Computed values

Crystal; Space group; Method; Result
WTa2; I4/mmm, tetragonal; r2SCAN; average volume per atom 17.2 Å3/atom
In5PdBa; P4/mmm, tetragonal; r2SCAN; "barium electric field gradient (V_zz) 2.31 ×10²¹ V/m²; η_Q(Ba) 0.00; Ba NQCC (absolute value) 13.2 MHz; highest NQR transition frequency for Ba 6.59 MHz"
La5Pd2Au5; C2/m; r2SCAN; K_0 77 GPa
InPtTi; P-62m, hexagonal; r2SCAN; "Ti 3d PDOS at E_F (states/eV/Ti atom) 0.36; Pt 5d PDOS at E_F (states/eV/Pt atom) 0.14; In 5s PDOS at E_F (states/eV/In atom) 0.007; In 5p PDOS at E_F (states/eV/In atom) 0.054"
ZrPb3Na2S6; C2/m, monoclinic; r2SCAN; "electron density-of-states effective mass 0.98 m_e; conduction-band effective DOS at 300 K 2.4e+19 per cm³; energy of the next conduction band above the lowest one 0.20 eV; hole effective mass 0.37 m_e; hole DOS mass m_dh 0.39 m_e; N_v at 300 K 6e+18 per cm³"
Ba6TeSe3Cl2; C2/m, monoclinic; r2SCAN+rVV10; calculated E_gap 0.00 eV
LuRhGe; Pnma; r2SCAN; "wavelength at the reflectance minimum 620 nm; reflectance at the dip minimum 42 %"
WTi3B4; Pm, monoclinic; r2SCAN; "stiffness coefficient c44 259 GPa; stiffness coefficient c55 205 GPa; stiffness coefficient c66 216 GPa; stiffness coefficient c15 9.3 GPa; stiffness coefficient c25 -2.8 GPa; stiffness coefficient c35 9.5 GPa"
Zr3Co8Al; P3m1; r2SCAN; "mean Bader basin volume V_Bader of Zr 13.5 Å3; mean Bader basin volume V_Bader of Co 13.8 Å3; mean Bader basin volume V_Bader of Al 11.4 Å3"
FrCeCuTe3; Cmcm; r2SCAN+rVV10; "Bader partial charge averaged over Fr sites 0.78 e; Bader partial charge averaged over Ce sites 1.67 e; Bader partial charge averaged over Cu sites 0.18 e; Bader partial charge averaged over Te sites -0.88 e"
RhCoTi2; P4/mmm, tetragonal; r2SCAN; "stiffness coefficient c11 282 GPa; stiffness coefficient c12 125 GPa; stiffness coefficient c13 139 GPa; stiffness coefficient c33 291 GPa; stiffness coefficient c44 81.7 GPa; stiffness coefficient c66 78.2 GPa"
IrCa2N2; I4/mmm, tetragonal; r2SCAN; magnetic moment 0.00 μ_B/atom
SnPd2LaSb; P4/nmm, tetragonal; r2SCAN; average volume per atom 22.7 Å3/atom
Ta2FeCa2O8; C2/c, monoclinic; r2SCAN+U shifted to the HSE06 gap; "direct-transition absorption onset at α = 1 × 10⁴ cm⁻¹ 3.58 eV; calculated energy difference ΔE (absorption onset minus band gap) 0.20 eV; direct-transition absorption onset at α = 10 × 10⁴ cm⁻¹ 5.43 eV; direct optical absorption coefficient α at λ = 589 nm 0.00 per μm; ideal PCE at 0.5 μm absorber thickness (direct transitions only) 0.8 %"
Ca2SnS3; P-3m1; HSE06; "calculated minimum direct energy gap 2.27 eV; calculated band-gap energy (incl. SOC) 2.23 eV; calculated E_g^dir (with SOC) 2.23 eV"
Ti3Hf2P2; C2/m, monoclinic; r2SCAN; "Hf 5d PDOS per atom integrated over occupied states 3.2; centre of gravity of the occupied Hf 5d states with respect to the Fermi energy -2.02 eV; Ti 3d PDOS per atom integrated over occupied states 3.0; centre of gravity of the occupied Ti 3d states with respect to the Fermi energy -1.62 eV; P 3p PDOS per atom integrated over occupied states 3.8; centre of gravity of the occupied P 3p states with respect to the Fermi energy -4.45 eV"
Zn3As2O8; P2_1/c, monoclinic; r2SCAN; "O 2p PDOS per atom integrated over occupied states 5.1; O 2p-band center vs. VBM (occupied states) -2.72 eV"
CoSrP2O7; P2_1/c, monoclinic; r2SCAN+U; "shear modulus G 40.2 GPa; elastic modulus (E) 102 GPa; Poisson ratio 0.26; density 3.81 g/cm^3; B 70.1 GPa; Ranganathan–Ostoja-Starzewski anisotropy index 0.38"
ordered Sr0.5Ca0.5Zn; P4/mmm, tetragonal; r2SCAN; "strontium electric field gradient (V_zz) 2.50 ×10²¹ V/m²; η_Q(Sr) 0.00; Sr NQCC (absolute value) 18.5 MHz; highest NQR transition frequency for Sr 3.08 MHz; calcium electric field gradient (V_zz) -0.28 ×10²¹ V/m²; η_Q(Ca) 0.00"
Mo4EuRb5O16; P2/m, monoclinic; HSE06; calculated minimum direct energy gap 3.06 eV
MoCu2CaBa2O8; P4/mmm, tetragonal; r2SCAN+U; "molybdenum electric field gradient (V_zz) -16.3 ×10²¹ V/m²; η_Q(Mo) 0.00; Mo NQCC (absolute value) 8.68 MHz; highest NQR transition frequency for Mo 2.61 MHz"
RhVTe4; P2/m; r2SCAN+rVV10; calculated E_gap 0.00 eV
Pt4Ni3Si; I4/mmm, tetragonal; r2SCAN; magnetic moment at the Pt site 0.20 μ_B
Cs2LiRuCl6; P-3m1; r2SCAN+rVV10; "NN Ru–Cl separation 2.38 angstrom; NN Li–Cl separation 2.51 angstrom; NN Cs–Cl separation 3.56 angstrom"